Calculated properties

When the band of the bend of H bonded to two Si (one mode per cell) at the reacting site after the step SiH2Cl* → SiH* + HCl(g) (at two bonded surface atoms (Si-SiH2Cl and Si-H)) on otherwise H-covered Si(110) (1.3 nm² cell) is calculated with r2SCAN+rVV10 (remark: not checked against measurements; this method's intensities are noisy on Si and Ge, and weak ones by twofold or more; the product may have lower forms), the surface-normal component of the infrared intensity per cell is 2.4 km/mol.